PBEsol on HSE06 geometries predicts that the O-Ti pair (O$_\text{N}$–Ti$_\text{Al}$) in aluminum nitride (charge -1, spin 3/2, about C1 symmetry, nucleus: Al with 1 O at 1.80 Å and 3 N at 1.86 to 1.88 Å, 3.21 Å from the atom with the most spin) (remark: the isotropic part lacks core polarization) has an a$_{iso}$(²⁷Al) of 11.1 MHz and an axial part b of the aluminum-27 hyperfine interaction (A∥ = A$_{iso}$ + 2b) of 0.52 MHz. HISS predicts that Cl occupying the oxygen site in underdense a-InGaZnO$_4$ (ρ = 4.75 g cm⁻³) (at an O site originally bonded to Zn at 2.06 Å, In at 2.07 Å, In at 2.09 Å) (remark: a learned potential made the glass; not checked against measurements; one site in one model; includes a lasting rearrangement of the glass) has a reaction energy E$_r$ for occupying the vacant O site from ½Cl$_2$ (charge state going from 0 to +1, electron chemical potential at the CBM, negative if downhill) of -1.09 eV and a reaction energy E$_r$ for occupying the vacant O site from ½Cl$_2$ (charge state going from +2 to +1, electron chemical potential at the CBM, negative if downhill) of -2.83 eV. DFT (r2SCAN) gives a Ga atom (bonded to 4 O; 1.91 Å from the defect) at an O vacancy (charge +2; the missing O was bonded to 3 Ga; nearest metals Ga at 1.9 Å, Ga at 1.9 Å, Ga at 2.0 Å, Ga at 3.5 Å and Ga at 3.6 Å) in amorphous In-Ga oxide (In:Ga = 1:5) (remark: such values missed their lab check; a learned potential made the glass) a gallium-71 quadrupolar coupling C_Q of -17.5 MHz and a η$_Q$ of 0.64. DFT-LDA gives t-Hf$_{0.5}$Zr$_{0.5}$O$_2$:Ca (P42/nmc) with 6.25% Ca on the cation sublattice and 3.12% charge-compensating V_O on the O sublattice (clamped to the polar phase's (111) plane at 0% biaxial strain, in its own lowest orientation, one quasi-random Hf15Zr15Ca2O62 cell) (remark: the same calculation in r2SCAN+rVV10 missed its lab check; the tetragonal cell is distorted, and is tetragonal only on average) a total energy difference with respect to the Pca2_1 ferroelectric film of -24.7 meV per formula unit.